DFT results

| crystal | symmetry | case | experimental value | theory | remark | result |
|---|---|---|---|---|---|---|
| zinc-blende aluminum antimonide | - | +2% [110] uniaxial strain, lateral dimensions fixed | - | PET-MAD-S 1.6 (machine-learned potential) | - | lowest optical phonon at the zone centre (negative if imaginary) 295.5 cm⁻¹ |
| YCd2AsO6 | R3 | - | - | DFT (PBEsol) | without LO-TO splitting | top optical phonon 716 cm-1 |
| Mg-Rh-Zn compound Mg4RhZn | P4/mmm | - | - | DFT (PBEsol) | - | density of states within about 0.2 eV of the Fermi level 0.327 states/eV per atom; shear modulus (Hill average) 39.53 GPa; Young's modulus (Hill average) 97.15 GPa; elastic constant C11 111.7 GPa; elastic constant C12 49.72 GPa; elastic constant C13 45.90 GPa |
| RbMg3ZnPAs2 | Pmm2 | - | - | DFT (PBEsol) | without LO-TO splitting | top optical phonon 324 cm-1 |
| zinc-blende cadmium oxide | - | - | CdO (Fm-3m): smallest direct gap = 2.3 eV (approximate) | PBE0 | - | calculated smallest direct gap 1.647 eV |
| ZnNaBN2 | I-4m2 | - | - | AM05 | - | mean electronic relative permittivity 3.792; long-wavelength refractive index (mean over directions) 1.947 |
| tin dioxide | Pbca | +1.5% biaxial strain parallel to (001), zero out-of-plane strain | unstrained SnO2 (rutile, P42/mnm): band gap = 3.7 eV | optPBE-vdW | - | calculated band gap 0.30 eV |
| Bi3FeO | Pm-3m | - | - | DFT (PBEsol) | not the ground state; doubtful | net moment 0.51 μB/atom |
| magnesium gallium aluminum oxide (Mg2Ga3AlO8) | R3m | -2.25% biaxial strain parallel to (0001), zero out-of-plane strain | - | DD-r2SCANH | - | calculated band gap 7.02 eV |
| hafnium niobium carbide (HfNb2C2) | Immm | - | - | DFT (PBEsol) | - | lowest optical phonon at the zone centre (negative if imaginary) 134.7 cm⁻¹; electron-phonon coupling constant λ 0.256; electrons' mean free path at 300 K 11.30 nm |
| ZnCdSe2 | P4/mmm | - | - | r2SCAN meta-GGA | - | density 6.613 g/cm³; mean distance to the nearest neighbour 2.761 Å; lattice constant a 3.905 Å; lattice constant c 5.528 Å; mean distance from the Zn site to its 6 nearest neighbours 2.762 Å |
| vanadium iron fluoride (VFeF6) | R-3 | (0001)-plane biaxial strain: -2% | - | MACE-MPA-0 (machine-learned potential) | - | energy relative to the unstrained cell 2.066 meV/atom; mean in-plane stress, positive in tension -1.093 GPa |
| cesium sodium sulfide (CsNaS) | P63/mmc | - | - | r2SCAN meta-GGA | - | mean electron mass 0.33 m_e |
| Cs-K-Au-Bi compound CsKAuBi | Ama2 | - | - | CAM-B3LYP | - | calculated smallest direct gap 3.740 eV |
| paraguanajuatite (bismuth selenide) | - | [11-20] axis strained uniaxially by +2.4% | - | optB88-vdW | - | energy relative to the unstrained cell 2.919 meV/atom; uniaxial stress, positive in tension 1.337 GPa |
| tellurium | P3121 | - | band gap = 0.33 eV (0 K) | mBJ | - | calculated band gap 0.73 eV |
| SrB2PtO6 | R-3 | at 2 GPa | - | DFT-LDA | - | calculated band gap 2.24 eV |
| barium rhodium oxide (BaRh2O6) | P-31m | - | - | rev-vdW-DF2 | - | energy of formation -1.40 eV/atom |
| 2H-tin disulfide | - | [11-20], [1-100] shear strain component = +1.5% | - | r2SCAN+D3(BJ) | - | energy relative to the unstrained cell 0.813 meV/atom; shear stress 0.753 GPa |
| CoPt2Cu | P4/mmm | - | - | PBEsol+DMFT | - | largest lasting moment of a d shell in the paramagnet 1.485 μB; largest instantaneous moment of a d shell 1.861 μB; mass enhancement of the quasiparticles 2.725 |
| nickel germanide (Ni7Ge) | Fm-3m | - | - | HSE06 hybrid DFT | doubtful | volume 11.2 Å³/atom |
| barium platinum selenide (Ba2PtSe) | R-3m | - | - | PET-MAD-S 1.6+D3(BJ) (machine-learned potential) | - | energy of formation -1.55 eV/atom |
| CdZn4S5 | R3m | - | - | DFT (PBEsol) | - | energy of formation -0.77 eV/atom |
| AsF4 | P1 | - | - | r2SCAN+D3(BJ) | - | lowest optical phonon at the zone centre (negative if imaginary) 41.52 cm⁻¹ |
| Zr2CuAs4 | P-4m2 | -1.5% biaxial strain in the (001) plane | - | r2SCAN+SOC | - | density of states within about 0.2 eV of the Fermi level 0.205 states/eV per atom; energy relative to the unstrained cell 5.010 meV/atom; mean in-plane stress, positive in tension -2.873 GPa |
| Au3AsSe4 | P-43m | lattice fixed to that of Ag3AsSe4 | - | r2SCAN meta-GGA | - | mean distance to the nearest neighbour 2.549 Å; mean distance from the Au site to its 4 nearest neighbours 2.585 Å |
| γ-TaNO | - | [001] axis strained uniaxially by -4.5% | - | DFT (PBEsol) | - | lowest optical phonon at the zone centre (negative if imaginary) 43.73 cm⁻¹; mean electronic relative permittivity 7.613; long-wavelength refractive index (mean over directions) 2.759 |
| NaOsF6 | R-3m | - | - | r2SCAN meta-GGA | - | hole mass (harmonic mean over directions) 4.701 m_e; largest spin moment on one atom 1.669 μB |
| Sc2Rh6B | Fm-3m | - | - | HSE06 hybrid DFT | - | calculated band gap 0.00 eV |
| Ag2PbSTe2 | Cmc21 | on the lattice of Ag2GeSTe2 | - | optB86b-vdW | - | density of states within about 0.4 eV of the Fermi level 0.453 states/eV per atom |
| Ga4PSb3 | R3m | - | - | DFT (PBEsol) | - | lowest optical phonon at the zone centre (negative if imaginary) 37.62 cm⁻¹ |
| MgPtPdGa | Pmmm | - | - | MACE-MPA-0 (machine-learned potential) | - | volume 15.2 Å³/atom |